{"compound": "Mo4Se7S", "space_group": "R3m", "method": "DFT-LDA", "energy of mixing from MoS2 and MoSe2 in the R3m structure [meV/atom]": 2.168}
{"compound": "3R-MoSeS", "space_group": "R3m", "method": "DFT-LDA", "energy of mixing from MoS2 and MoSe2 in the R3m structure [meV/atom]": 3.209}